Simulation summary

CoSi2(111) without adsorbates, its outer trilayer consisting of one Co plane between two Si planes, surface Si atom (bonded to 3 Co and 3 Si, and to 2 C of the adsorbate; 0.2 Å below the adsorbate-free surface's top heavy atom; one of 3 alike) beside intact adsorbed benzene, coverage 0.91 per nm² / PBEsol ΔSCF on r2SCAN+rVV10 geometries (remark: its lab check passed, but had no case like this) / Si 2p3/2 XPS peak position on a Fermi-referenced binding-energy scale calibrated with one measured line: 99.68 eV / ΔEB(Si 2p3/2) relative to the substrate line: 0.11 eV
hydrogen-passivated Si(100)-2×1 surface with a single H on every dimer atom, Si atom (in Cl2Si; bonded to 2 Cl, and to 2 Si of the surface) of reacted SiCl2 (inserted into a surface Si-Si bond), coverage 0.85 per nm² / PBEsol ΔSCF on r2SCAN+rVV10 geometries (remark: its lab check passed, but had no case like this; other products may be lower) / binding energy Eb of the silicon 2p3/2 level with respect to the vacuum level of the surface without adsorbates (calibrated to one measured line): 105.68 eV / ΔEB(Si 2p3/2) relative to the substrate line: 1.69 eV
bare (0001) face of beta-Si3N4, surface Si atom (bonded to 3 N, and to C of the adsorbate; 0.3 Å below the adsorbate-free surface's top heavy atom; one of 2 alike) beside intact adsorbed AlMe3, coverage 0.67 per nm² / r2SCAN ΔSCF on r2SCAN+rVV10 geometries (remark: its lab check passed, but had no case like this; the surface is metastable, as it has a lower form; at best metastable, as a reacted form is lower) / binding energy Eb of the silicon 2p3/2 level with respect to the vacuum level of the surface without adsorbates (calibrated to one measured line): 106.72 eV / ΔEB(Si 2p3/2) relative to the substrate line: -0.09 eV / initial-state component of the Si 2p3/2 binding energy shift with respect to the substrate line: -0.08 eV / final-state (screening) contribution to the Si 2p3/2 binding energy shift from the substrate line: -0.01 eV
a-SiO2 (4.1 Si-CH3/nm²), surface Si atom (bonded to 2 O and C, and to O of the adsorbate; 1.8 Å below the adsorbate-free surface's top heavy atom) beside reacted butanal (turned into C5H11O (with CH3 from the slab, on Si)), coverage 0.69 per nm² / r2SCAN ΔSCF on r2SCAN+rVV10 geometries (remark: its lab check passed, but had no case like this; one small patch, and a learned potential made the glass; other products may be lower) / binding energy Eb of the silicon 2p3/2 level with respect to the vacuum level of the surface without adsorbates (calibrated to one measured line): 106.98 eV / ΔEB(Si 2p3/2) relative to the substrate line: -1.11 eV / initial-state component of the Si 2p3/2 binding energy shift with respect to the substrate line: -0.97 eV / final-state (screening) contribution to the Si 2p3/2 binding energy shift from the substrate line: -0.14 eV
Ir(111)-(2×2) with 0.25 ML of O in fcc sites, Si atom (bonded to O and 3 C) of intact adsorbed SiMe3(OMe), coverage 0.98 per nm² / RPBE ΔSCF on r2SCAN+rVV10 geometries (remark: its lab check passed, but had no case like this; a bond of the surface opens) / Si 2p3/2 XPS peak position on a Fermi-referenced binding-energy scale calibrated with one measured line: 100.62 eV
clean (010)-oriented NiSi surface (Pnma convention, b shorter than a and c), surface Si atom (bonded to 4 Ni and Si, and to F of the adsorbate; 0.1 Å above the adsorbate-free surface's top heavy atom) beside reacted CF2 (split into CF (on Ni and Si) and F (on Si)), coverage 0.89 per nm² / r2SCAN ΔSCF on r2SCAN+rVV10 geometries (remark: its lab check passed, but had no case like this; the thin slab distorts; the surface is metastable, as it has a lower form; other products may be lower) / Si 2p3/2 XPS peak position on a Fermi-referenced binding-energy scale calibrated with one measured line: 99.98 eV / ΔEB(Si 2p3/2) relative to the substrate line: 0.41 eV / initial-state component of the Si 2p3/2 binding energy shift with respect to the substrate line: 0.15 eV / final-state (screening) contribution to the Si 2p3/2 binding energy shift from the substrate line: 0.26 eV
bare, unpassivated amorphous InGaZnO4, Si atom (bonded to H and 3 C) of intact adsorbed SiHMe3, coverage 0.86 per nm² / PBEsol ΔSCF on r2SCAN+rVV10 geometries (remark: its lab check passed, but had no case like this; one small patch, and a learned potential made the glass; at best metastable, as a reacted form is lower) / binding energy Eb of the silicon 2p3/2 level with respect to the vacuum level of the surface without adsorbates (calibrated to one measured line): 106.52 eV
clean m-ZrO2(-111), Si atom (bonded to N and 3 C) of intact adsorbed SiMe3(NMe2), coverage 0.75 per nm² / HSE06 ΔSCF on r2SCAN+rVV10 geometries (remark: its lab check passed, but had no case like this) / binding energy Eb of the silicon 2p3/2 level with respect to the vacuum level of the surface without adsorbates (calibrated to one measured line): 106.15 eV